WSe2, two-dimensional structure by PET-MAD-S 1.6 (machine-learned potential) (remark: without LO-TO splitting) => top optical phonon 305 cm-1
ScIn3Ga2P6 in Cm by PET-OMAD-S+D3(BJ) (machine-learned potential) => lowest optical phonon at the zone centre (negative if imaginary) 35.49 cm⁻¹
Zn3Se2Te in P-3m1, on the lattice of Sn3Se2Te by GGA-PBE => theoretical band gap 0.00 eV
ordered Ta0.5Nb0.5N in P-6m2, no. 187, +4.5% uniaxial deformation along [11-20], cell otherwise fixed by LDA => density of states within about 0.2 eV of the Fermi level 0.081 states/eV per atom, uniaxial stress, positive in tension 25.74 GPa
Zn5Ge in R32, no. 155, biaxial ε∥ = +2.25%, (0001) plane by GGA-PBE => volume 16.9 Å³/atom
B2 NiAl in Pm-3m, no. 221, (110) biaxial strain, ε∥ = -3%, ε⊥ = 0 by PET-MAD-S 1.6 (machine-learned potential) => energy relative to the unstrained cell 26.55 meV/atom, mean in-plane stress, positive in tension -13.21 GPa
WPI, two-dimensional structure, -3% in-plane biaxial strain by r²SCAN => lowest optical phonon at the zone centre (negative if imaginary) 94.47 cm⁻¹
MoSi in P2_13, no. 198, biaxial ε∥ = +1.2%, (110) plane by GGA-PBE => volume 14.7 Å³/atom